wurtzite ZnTe, (11-20) plane strained biaxially by +3%, remaining dimensions unchanged; DFT-PBEsol; directional harmonic mean hole mass ⟨1/mh*⟩⁻¹: 0.197 m₀; E(ε) − E(0): 16.16 meV per atom; average in-plane stress (tensile positive): 3.173 GPa [measured: unstrained ZnTe (phase not stated): hole mass 0.6 m_e (300 K, zincblende and wurtzite not distinguished)]
rhombohedral Sc2In2GaN5 (space group R-3m); DFT-PBEsol (remark: doubtful); directional harmonic mean hole mass ⟨1/mh*⟩⁻¹: 0.650 m₀
RuO4 (space group C2/c), -3% biaxial strain in the (100) plane; vdW-DF (remark: doubtful); directional harmonic mean hole mass ⟨1/mh*⟩⁻¹: 2.279 m₀
F (space group Cmce); DFT (LDA) (remark: doubtful); directional harmonic mean hole mass ⟨1/mh*⟩⁻¹: 7.468 m₀
GaAlSe3 (space group Cmc21), +2% uniaxial strain along [001]; r2SCAN+D3(BJ) (remark: doubtful); directional harmonic mean hole mass ⟨1/mh*⟩⁻¹: 0.748 m₀
tetragonal Cs3TaS4 (space group I-42m); DFT (LDA); directional harmonic mean hole mass ⟨1/mh*⟩⁻¹: 1.659 m₀
tetragonal InAl4Sb4As (space group I-4); v2-sregTM; directional harmonic mean hole mass ⟨1/mh*⟩⁻¹: 0.201 m₀
triclinic C5H6N2O5 (space group P-1); DFT (LDA); directional harmonic mean hole mass ⟨1/mh*⟩⁻¹: 2.144 m₀
triclinic C12H12P2S2 (space group P-1), under an applied pressure of 3 GPa; r2SCAN+D3(BJ); directional harmonic mean hole mass ⟨1/mh*⟩⁻¹: 1.332 m₀
orthopyroxene MgGeO3, (001) plane strained biaxially by -1.5%; DFT (LDA); directional harmonic mean hole mass ⟨1/mh*⟩⁻¹: 6.116 m₀
trigonal Ga3AlPAs3 (space group P3m1), (10-10) plane strained biaxially by -1%; DFT-r2SCAN; directional harmonic mean hole mass ⟨1/mh*⟩⁻¹: 0.220 m₀; E(ε) − E(0): 2.560 meV per atom; average in-plane stress (tensile positive): -1.753 GPa
Na4AgI5 (space group R-3m); mBJ; directional harmonic mean hole mass ⟨1/mh*⟩⁻¹: 1.504 m₀
KAsHf2O6 (space group Amm2), at 6 GPa; TPSS; directional harmonic mean hole mass ⟨1/mh*⟩⁻¹: 1.797 m₀
Cs2ScBr5 (space group P4/mmm); DFT-r2SCAN (remark: doubtful); directional harmonic mean hole mass ⟨1/mh*⟩⁻¹: 1.323 m₀
monoclinic C2H6N4Se2 (space group P2_1/c); DFT (LDA); directional harmonic mean hole mass ⟨1/mh*⟩⁻¹: 1.405 m₀
InGaN2 (space group P-3m1); TASK (remark: doubtful); directional harmonic mean hole mass ⟨1/mh*⟩⁻¹: 0.671 m₀
monoclinic SrCaFeN2 (space group C2/m), -1.5% uniaxial strain parallel to [100]; DFT-r2SCAN; directional harmonic mean hole mass ⟨1/mh*⟩⁻¹: 2.068 m₀; maximum site-projected spin moment: 2.821 μ_B; E(ε) − E(0): 0.556 meV per atom; uniaxial stress (+ tensile, − compressive): -0.529 GPa
triclinic InSbS3Se (space group P1); DFT (LDA); directional harmonic mean hole mass ⟨1/mh*⟩⁻¹: 1.018 m₀
triclinic C14H18Br2At2N2 (space group P-1), +1.5% uniaxial strain parallel to [100]; DFT-r2SCAN (remark: doubtful); directional harmonic mean hole mass ⟨1/mh*⟩⁻¹: 3.650 m₀
monoclinic Na2CdPbO4 (space group P2/m); BEEF-vdW (remark: doubtful); directional harmonic mean hole mass ⟨1/mh*⟩⁻¹: 1.995 m₀
zinc-blende MgSe, +2.25% shear deformation between [001] and [110]; DFT-r2SCAN; directional harmonic mean hole mass ⟨1/mh*⟩⁻¹: 0.571 m₀; E(ε) − E(0): 1.084 meV per atom; shear stress: 0.588 GPa
orthorhombic SnCl3Br (space group Pmn2_1); TASK; directional harmonic mean hole mass ⟨1/mh*⟩⁻¹: 3.083 m₀
rhombohedral Ba6MoWO12 (space group R-3), (10-10) plane strained biaxially by +2%; DFT-PBEsol (remark: doubtful); directional harmonic mean hole mass ⟨1/mh*⟩⁻¹: 4.236 m₀
tetragonal La5AgS8 (space group I-4), (100) plane strained biaxially by +0.8%; DFT-PBEsol (remark: doubtful); directional harmonic mean hole mass ⟨1/mh*⟩⁻¹: 1.082 m₀
trigonal Cd5ZnSSe5 (space group P3m1), (0001) plane strained biaxially by -2%; DFT-r2SCAN; directional harmonic mean hole mass ⟨1/mh*⟩⁻¹: 0.296 m₀; E(ε) − E(0): 6.381 meV per atom; average in-plane stress (tensile positive): -1.744 GPa
monoclinic PbLaAlS4 (space group P2_1/m), using the BaLaAlS4 cell parameters; DFT-PBEsol (remark: doubtful); directional harmonic mean hole mass ⟨1/mh*⟩⁻¹: 0.816 m₀
Be2HgZn2Se5 (space group R3m), +1.5% uniaxial strain along [11-20], other dimensions held; DFT-r2SCAN; directional harmonic mean hole mass ⟨1/mh*⟩⁻¹: 0.475 m₀; E(ε) − E(0): 1.454 meV per atom; uniaxial stress (+ tensile, − compressive): 1.498 GPa
monoclinic B6As5Sb (space group Cm), (001) plane strained biaxially by +2%, remaining dimensions unchanged; DFT-PBEsol; directional harmonic mean hole mass ⟨1/mh*⟩⁻¹: 0.241 m₀; E(ε) − E(0): 11.28 meV per atom; average in-plane stress (tensile positive): 6.100 GPa
NiAs-type BaO (space group P63/mmc), -1% biaxial strain in the (10-10) plane; DFT-HSE06 (remark: doubtful: two programs disagree under PBEsol); directional harmonic mean hole mass ⟨1/mh*⟩⁻¹: 0.834 m₀
tetragonal Pb2Sc2O5 (space group P4/mmm); mBEEF; directional harmonic mean hole mass ⟨1/mh*⟩⁻¹: 0.716 m₀
orthorhombic C4H6Te2 (space group Fdd2); r2SCAN+D3(BJ) (remark: doubtful); directional harmonic mean hole mass ⟨1/mh*⟩⁻¹: 2.891 m₀
orthorhombic BaPbSnO4 (space group Cmc2_1); DFT-PBEsol (remark: doubtful); directional harmonic mean hole mass ⟨1/mh*⟩⁻¹: 1.415 m₀